- O2 adsorbed on Rh(211) precovered with 1.7 acac per nm², 1.78 nm² cell, acac: acetylacetonate: RPBE//rev-vdW-DF2 (remark: the same calculation in rev-vdW-DF2 missed its lab check on clean surfaces; an adsorbed state may be short-lived) adsorption energy E_ads (negative = bound) -1.64 eV
- amorphous oxide of In and Ga in the atomic ratio 2:1, In atom (bonded to 5 O; 3.82 Å from the defect) at interstitial H (charge -1; as H on metal; nearest metals In at 2.0 Å, In at 2.0 Å, Ga at 3.0 Å, Ga at 3.2 Å and In at 3.5 Å): DFT (r2SCAN) (remark: such values missed their lab check, which had only other elements; a learned potential made the glass; usually not the lowest form at this charge; includes a lasting rearrangement of the glass) indium-115 quadrupolar coupling C_Q -132 MHz, EFG asymmetry parameter η 0.45
- amorphous In-Ga-Zn oxide (In:Ga:Zn = 2:3:1), Ga atom (bonded to 4 O; 3.79 Å from the defect) at interstitial H (charge -1; as H on metal; nearest metals Ga at 1.6 Å, In at 2.0 Å, Zn at 3.0 Å, Ga at 3.1 Å and In at 3.5 Å): LAK on r2SCAN geometries (remark: such values missed their lab check; a learned potential made the glass; usually not the lowest form at this charge; includes a lasting rearrangement of the glass) ⁷¹Ga NMR quadrupolar coupling parameter C_Q -13.9 MHz
- Ru(MeCp)2 adsorbed on Ru(0001) precovered with 7.5 NH per nm², A = 1.59 nm²: RPBE//rev-vdW-DF2 (remark: the same calculation in rev-vdW-DF2 missed its lab check on clean surfaces; the layer has a lower arrangement that the search missed) adsorption energy E_ads (negative = bound) 0.31 eV
- GaN(10-10), with one NH2 on each top Ga and one H on each top N, C atom (in CH5GaN; bonded to 3 H and Ga) of the adsorbed product of the step N-GaMe2* + NH3 → N-GaMe(NH2)* + CH4 (earlier: GaMe3 binds at N-H and loses Me as CH4), coverage 1.01 per nm²: r2SCAN ΔSCF on r2SCAN+rVV10 geometries (remark: not checked against measurements; the product may have lower forms) C 1s core-level shift relative to C bonded to 3 H and Ga in gas-phase GaMe3 -1.42 eV, C 1s initial-state shift with respect to C bound to 3 H and Ga in the gas-phase GaMe3 molecule -0.01 eV, final-state (screening) contribution to the C 1s core-level shift relative to C bonded to 3 H and Ga in gaseous GaMe3 -1.41 eV
- m-hafnium oxide, C_O–La_Hf pair, O site with 3 Hf ligands, mean bond length 2.08 Å, net spin moment 2 μB when the charge is +1 and 1 μB when it is 0, metastable geometry at charge 0: r2SCAN + one-dimensional multiphonon theory with HSE06 coupling (remark: it has rearranged away from the named sites; one charge is never the lowest (negative U); other routes probably dominate; such values missed their lab check badly, and real capture can be far faster) direct NMP electron capture cross section, 300 K, charge state +1 1e-21 cm²
- TiB2 (titanium diboride) in P6/mmm, Zn impurity, chemical-potential range limited by precipitation of the pure elements or by vacancies forming spontaneously, without other compounds as competing phases: RPBE on r2SCAN geometries (remark: not checked against measurements; may not be converged with the cell's size; this route is in doubt) activation energy for interstitial diffusion at equilibrium under Ti-rich conditions, referenced to the most stable site 8.02 eV, activation energy for interstitial diffusion at equilibrium under B-rich conditions, referenced to the most stable site 8.91 eV
- hydroxylated rutile SnO2(110), with 4.7 terminal OH and 4.7 bridging OH per nm², ordered monolayer of the silanetriol C18H40O3Si (O-H* + R-Si(OH)3 → O-Si(OH)2R* + H2O, R = octadecyl), surface density 3.11 molecules per nm², 2 in each cell: rev-vdW-DF2 (remark: this kind of calculation missed its lab check; sensitive to the slab's thickness; the silanes aren't cross-linked) monolayer thickness (top atom of the uncoated surface to top atom of the molecules, excluding H) 14.1 Å